According to r²SCANh, MoSSe in P-3m1 (remark: doubtful: it includes the strain energy of another functional's geometry) has an energy relative to the P3m1 order of 2.196 meV/atom.

According to PET-MAD-S 1.6 (machine-learned potential), ordered Ga0.5In0.5N in Cm has an energy relative to the P3m1 order of -20.54 meV/atom.

At the DFT-PBEsol level, YInAlN3 in P-3m1 (P-3m1 atomic arrangement with 0% mixed pairs) (remark: doubtful: it includes the strain energy of another functional's geometry) shows an energy relative to the P3m1 order of -5.277 meV/atom.

At the hybrid DFT (HSE06) level, Sn3S2Se4 in P-3m1 (P-3m1 atomic arrangement with 17% mixed pairs) (remark: doubtful: it includes the strain energy of another functional's geometry) shows an energy relative to the P3m1 order of 0.197 meV/atom.

At the DFT (LDA) level, ordered VS1.5Se0.5 in P-6m2 (P-6m2 atomic arrangement with 15% mixed pairs) (remark: doubtful: it includes the strain energy of another functional's geometry) shows an energy relative to the P3m1 order of 7.474 meV/atom.

According to DFT-PBE, ordered MoS1.5Se0.5 in P-3m1 (P-3m1 atomic arrangement with 5% mixed pairs) (remark: doubtful: it includes the strain energy of another functional's geometry) has an energy relative to the P3m1 order of 0.844 meV/atom.

At the PBEsol+U level, MgNiO2 in R-3m (remark: doubtful: it includes the strain energy of another functional's geometry) shows an energy relative to the P3m1 order of -11.92 meV/atom.

At the DFT (r2SCAN) level, ordered InSe0.75S0.25 in P-6m2 (remark: doubtful: it includes the strain energy of another functional's geometry) shows an energy relative to the P3m1 order of 0.047 meV/atom.

According to DFT (r2SCAN), FeCoO2 in R-3m (remark: doubtful: it includes the strain energy of another functional's geometry) has an energy relative to the P3m1 order of -9.923 meV/atom.

According to DFT (LDA), ordered SnS0.5Se1.5 in P-3m1 (P-3m1 atomic arrangement with 25% mixed pairs) (remark: doubtful: it includes the strain energy of another functional's geometry) has an energy relative to the P3m1 order of 0.134 meV/atom.

According to optB88-vdW, ordered Mg0.5Zn0.5O in Pmn2_1 (remark: doubtful: it includes the strain energy of another functional's geometry) has an energy relative to the P3m1 order of -0.478 meV/atom.

According to PBE+D3(BJ), ordered MoS0.5Se1.5 in P-3m1 (P-3m1 atomic arrangement with 20% mixed pairs) has an energy relative to the P3m1 order of 1.150 meV/atom.

According to DFT (LDA), ordered WS1.5Se0.5 in P-6m2 (P-6m2 atomic arrangement with 15% mixed pairs) (remark: doubtful: it includes the strain energy of another functional's geometry) has an energy relative to the P3m1 order of 2.171 meV/atom.

According to rev-vdW-DF2, Mo2SSeTe2 in P-6m2 (P-6m2 order with 0% unlike pairs) has an energy relative to the P3m1 order of 2.349 meV/atom.

According to DFT-PBE, HfVTiN3 in P-3m1 (P-3m1 order with 33% unlike pairs) (remark: doubtful: it includes the strain energy of another functional's geometry) has an energy relative to the P3m1 order of 1.139 meV/atom.

At the WC level, ordered HfS0.4Se1.6 in P-3m1 (P-3m1 atomic arrangement with 10% mixed pairs) (remark: doubtful: it includes the strain energy of another functional's geometry) shows an energy relative to the P3m1 order of -0.180 meV/atom.

At the GFN1-xTB (tight binding) level, ordered WS0.5Se1.5 in P-6m2 (P-6m2 atomic arrangement with 15% mixed pairs) shows an energy relative to the P3m1 order of -7.170 meV/atom.

According to DFT (r2SCAN), HfZrTiN3 in P-3m1 (P-3m1 atomic arrangement with 33% mixed pairs) (remark: doubtful: it includes the strain energy of another functional's geometry) has an energy relative to the P3m1 order of 1.043 meV/atom.

According to TPSS, CrTiNbN3 in P-3m1 (P-3m1 order with 0% unlike pairs) (remark: doubtful: it includes the strain energy of another functional's geometry) has an energy relative to the P3m1 order of 19.60 meV/atom.

At the revPBE+D3(BJ) level, ordered InSe0.25S0.75 in P-3m1 (P-3m1 atomic arrangement with 0% mixed pairs) (remark: doubtful: it includes the strain energy of another functional's geometry) shows an energy relative to the P3m1 order of -0.411 meV/atom.

According to DFT-PBEsol, ordered Sc0.5In0.5N in R-3m has an energy relative to the P3m1 order of 11.45 meV/atom.

According to DFT (LDA), YScInN3 in P-3m1 (P-3m1 atomic arrangement with 33% mixed pairs) (remark: doubtful: it includes the strain energy of another functional's geometry) has an energy relative to the P3m1 order of 0.553 meV/atom.